Computed values

With PBEsol on r2SCAN geometries, we obtain for Co diffusing by the vacancy mechanism in cubic Os-Al compound OsAl (Pm-3m) (Al-site substitutional–vacancy pair, vacancy also on the Al site) a μ(Co) at the transition state of 0.89 μ_B.
With r2SCAN+rVV10 on rescaled PBEsol geometries, we obtain for the solute Co on the (0001) surface of Ru (P63/mmc) (unreconstructed, with the A step (close-packed, with a square microfacet), on the vicinal (01-19) surface with terraces 10.5 Å wide on average, between A and B steps in turn, one Co per 8.1 Å of step, with Co in place of a step-edge Ru atom) (remark: this functional magnetizes the slab; a lower electronic state may be missing) a μ(Co) of 2.0 μ_B.
Calculations on the point defect Co_Ru in cubic ruthenium monosilicide (Pm-3m) with PBEsol on r2SCAN geometries (remark: a structure wasn't relaxed in its final electronic state) yield a μ(Co) of 0 μ_B.
With PBEsol, we obtain for a foreign Co atom on the (111) crystal face of cubic rhodium metal (Fm-3m) (unreconstructed (332) vicinal face, close-packed B ledges with triangular microfacets, 12.3 Å terraces, Co(ad) in an hcp hollow on the terrace, one per 8.0 Å of ledge) a μ(Co) of 2.0 μ_B.